Computed values

Crystal & Symmetry & System & Theory & Result & experiment \\
\hline
SrMn$_{3}$O$_{4}$ & Pmn2$_{1}$, no. 31 & transition: Curie & r²SCAN linear response & Curie-Weiss temperature from linear response -788 K & - \\
K$_{2}$Ba$_{2}$Pt$_{3}$ & I2$_{1}$3, no. 199 & - & r2SCAN & magnetic moment 0.00 μ_B/atom & - \\
K$_{3}$CuF$_{5}$ & P$\bar{1}$, no. 2 & - & r2SCAN & largest site-resolved magnetic moment 0.80 μB & - \\
MgP4 & P21/c & gap: HSE06, wavelength: 589, thickness: 500 & an independent-particle absorption spectrum (r²SCAN, shifted to HSE06's gap) & calculated optical absorption edge minus bandgap 0.64 eV; n(589 nm) 3.34; birefringence at 589 nm 0.385 & - \\
YCuSe$_{2}$ & P3m1, no. 156 & - & HSE06 & magnetic moment 0.00 μ_B/atom & - \\
FeCrRh2O6 & R3 & start: r²SCAN & spin-polarised G₀W₀@r²SCAN (with PBEsol+U's spin-orbit coupling added) & r2SCAN+G0W0 band gap with SOC 1.62 eV; CBM spin splitting (G0W0+SOC, r²SCAN starting point) 0.85 eV; position of the lowest empty d state relative to the CBM from r²SCAN-based G₀W₀ with spin-orbit coupling 0.00 eV & - \\
GeTa$_{2}$Te$_{4}$ & Cmce, no. 64 & - & r2SCAN & ρ 7.93 g/cm^3; formation energy ΔE$_{cp}$ relative to the most competing phases -61 meV atom⁻¹; cohesive energy E$_{c}$ 4.55 eV atom⁻¹ & - \\
Ag$_{5}$Hg$_{2}$Cl$_{9}$ & C2/m, no. 12 & gap: HSE06, wavelength: 589, thickness: 500 & r²SCAN with independent particles and HSE06's gap & IPA optical dielectric constant 3.96 & - \\
MgTiS$_{2}$Cl$_{2}$ & P$\bar{3}$m1, no. 164 & - & HSE06 & calculated E$_{g}$ 1.10 eV & - \\
RbHgF4 & Cmmm & - & HSE06 & calculated E$_{g}$ 2.21 eV & - \\
AgBr & P3m1, no. 156 & - & HSE06 & E$_{f}$ -0.49 eV atom⁻¹ & AgBr (Fm-3m): formation enthalpy -100.37 kJ/mol (298 K) \\
TiMo & Cmmm, no. 65 & - & r2SCAN & E$_{f}$ -0.08 eV atom⁻¹ & - \\